DFT results

Ga3AlN2P2 (R3m) by DFT-r2SCAN (remark: without LO-TO splitting) -> top optical phonon 694 cm⁻¹